Calculated properties

Calculations on the P_{Mg} defect in ordered Mg0.5Zn0.5Se (P-4m2) (ordered alloy) with HSE06 yield a 0–0 transition energy for hole capture starting from charge state 0 of 1.80 eV, a relaxation energy for hole capture in charge state 0 of 0.90 eV, a mean energy of the phonons coupled to hole capture by a centre of charge 0 of 15 meV, a lower bound on the HR factor for hole capture at charge 0 of 59.7, a crossing-point barrier for nonradiative multiphonon hole capture by the center in charge state 0 of 0.23 eV and a luminescence peak if a centre of charge 0 captures a hole radiatively of 0.90 eV. With r²SCAN with HSE06 band edges + a polaron self-interaction correction, we obtain for the K_{Zr} defect in ordered Hf0.5Zr0.5O2 (P-1) (ordered alloy) (remark: a charge may not be stable) a zero-phonon line (ZPL) for electron capture at q = -2 of 3.56 eV, a relaxation energy for electron capture in charge state -2 of 1.34 eV, an avg. phonon energy (e⁻ capture at q = -2) of 63 meV, a lower-bound estimate of the Huang–Rhys parameter S for electron trapping in charge state -2 of 21.2, a classical energy barrier to non-radiative electron capture by the defect in charge state -2 of 0.92 eV and an emission bandwidth at 300 K for electron capture by a center of charge -2 of 0.75 eV. Calculations on the Ba_{Al} defect in ordered In0.25Al0.75As (P-43m) (ordered alloy) with HSE06 (remark: not checked against measurements) yield a zero-phonon line (ZPL) for electron capture at q = 0 of 1.35 eV, a relaxation energy for electron capture in charge state 0 of 0.25 eV, an avg. phonon energy (e⁻ capture at q = 0) of 22 meV, a classical energy barrier to non-radiative electron capture by the defect in charge state 0 of 1.21 eV, a PL peak position for radiative electron capture by the 0 charge state of 1.10 eV and an emission bandwidth at 300 K for electron capture by a center of charge 0 of 0.27 eV. Calculations on the Ag_{Mg} defect in ordered Mg0.5Zn0.5O (Pmc2_1) (ordered alloy) with r²SCAN with HSE06 band edges (remark: this method missed its lab check on levels) yield a 0–0 transition energy for hole capture starting from charge state -1 of 1.98 eV.